Simulation summary

monoclinic ZrO2, H interstitial defect neighboring Cl on the O site (H_i–Cl_O), charge 0, on the O site with 3 Zr at 2.05 to 2.16 Å, atom: Zr with 6 O at 2.05 to 2.35 Å, 1 H at 2.14 Å and 1 Cl at 2.77 Å, 2.1 Å from the defect by r2SCAN ΔSCF (remark: such values missed their lab check, which had only other elements) -> Zr 3d core-level shift relative to the perfect crystal 0.16 eV, initial-state component of the zirconium 3d XPS chemical shift, referenced to the defect-free host 0.33 eV, final-state contribution to the Zr 3d core-level shift relative to the perfect crystal -0.17 eV